the reaction MoCp(CO)2(NO)* + O* → MoCp(CO)(NO)* + CO2* on Mo(321) | r2SCAN+rVV10//rev-vdW-DF2 (remark: the same calculation in rev-vdW-DF2 missed its lab check; only an estimate, as no saddle converged; further bonds break past the saddle) | E$_{act}$ vs. separately adsorbed reactants: 2.65 eV
H transfer from CH$_{3}$OH* to hfac* to form Hhfac* and CH$_{3}$O* on the Ru(0001) surface, Hhfac: hexafluoroacetylacetone (enol), hfac: hexafluoroacetylacetonate | rev-vdW-DF2 (remark: this method missed its lab check; a lower minimum lies just before the saddle) | E$_{act}$ vs. separately adsorbed reactants: 0.05 eV